First-principles data

Calculations on MgMnPF (P4/nmm, tetragonal) with hybrid DFT (HSE06) yield a birefringence at 248 nm from the HSE06 band structure of 0.642 and a n(248 nm, HSE06) of 1.94.